Calculated properties

r2SCAN+rVV10 predicts that a Ti adatom on Cu(111) (remark: this method missed its lab check on barriers) has a minimum activation energy for surface diffusion by hopping of 0.009 eV. LAK on r2SCAN geometries gives an O atom (bonded to 2 In, 1 Ga and 1 Zn; 2.53 Å from the defect) at an O vacancy holding one H (charge +1; as H on metal; the missing O was bonded to 2 In, 1 Ga and 1 Zn; nearest metals In at 2.0 Å, In at 2.2 Å, Ga at 2.3 Å, Zn at 2.9 Å and Ga at 3.3 Å) in non-crystalline In–Ga–Zn oxide with [In]:[Ga]:[Zn] = 3:1:2 (remark: such values missed their lab check; a learned potential made the glass) a C_Q(¹⁷O) of -2.07 MHz.